Simulation summary

Compound  Space group  Theory  Result
SnCdGeAsP  P1, triclinic  r2SCAN+rVV10  bulk modulus 62 GPa
V₂SrO₅  Pmmn, orthorhombic  r2SCAN+U  calculated least direct gap 1.73 eV; calculated band gap with spin-orbit coupling 1.68 eV